{"compound": "Cu3FeS4", "space_group": "I-42m", "method": "DFT (r2SCAN)", "volume [Å³/atom]": 17.6}
{"compound": "LaIrSi", "space_group": "I41md", "method": "DFT (PBE)", "energy of formation [eV/atom]": -0.93}